First-principles data

| formula | symmetry | case | functional | remark | electron work function [eV] |
|---|---|---|---|---|---|
| Al2CoMn2B2(100) surface | Cmmm | 5.7-Å-thick slab | HSE12s | doubtful: the cells may differ in a second way, such as a distortion that only some of them made, so their differences needn't come from the stated change | 4.2 |
| Mg3La2Zn3 | R3m | (11-20) surface, 5.0 Å film | WC | - | 2.7 |
| ZrPd2Cu | Pmmn | (100) surface, 9.1 Å film | r2SCAN | - | 4.3 |
| Fe2Si(10-10) surface | P-62m | 16.7-Å-thick slab | HSE06 | - | 4.6 |